DFT results

Task: estimate the r2SCAN+rVV10 result for layered hexagonal (held flat) AlN with Mg on 25% of the cation sites and Zr on 25% of the cation sites, with the dopants filling whole columns along c (fully relaxed Al24Mg12Zr12N48 supercell).
Answer: ECN(Al) 4.1, average bond length lav of Al 1.954 angstrom, ECN(Mg) 4.8, average bond length lav of Mg 2.127 angstrom, ECN(Zr) 4.7 and average bond length lav of Zr 2.110 angstrom

Task: estimate the r2SCAN+rVV10 result for rocksalt-structured Al0.75Sc0.25N with 4.17% of its cation sites taken by Mg and 4.17% by Zr (fully relaxed, single Al32Sc12Zr2Mg2N48 SQS).
Answer: ECN(Al) 5.9, average bond length lav of Al 2.068 angstrom, ECN(Sc) 5.9, average bond length lav of Sc 2.162 angstrom, ECN(Mg) 5.9 and average bond length lav of Mg 2.176 angstrom

Task: estimate the r2SCAN+rVV10 result for layered hexagonal (held flat) AlN with Fe on 16.7% of the cation sites (stress-free, one quasi-random Al40Fe8N48 cell) (remark: an electronic state is unsure).
Answer: ECN(Al) 4.7, average bond length lav of Al 1.949 angstrom, ECN(Fe) 4.8, average bond length lav of Fe 2.018 angstrom, ECN(N) 4.7 and average bond length lav of N 1.959 angstrom

Q: What does r2SCAN+rVV10 give for monoclinic (P21/c) Hf0.5Zr0.5O2 with Al on 6.25% of the cation sites and Cl on 3.12% of the anion sites (stress-free, one quasi-random Hf15Zr15Al2O62Cl2 cell)?
A: The ECN(Al) is 5.1, the average bond length lav of Al is 1.914 angstrom, the ECN(Hf) is 6.5, the average bond length lav of Hf is 2.122 angstrom, the ECN(Zr) is 6.4 and the average bond length lav of Zr is 2.136 angstrom.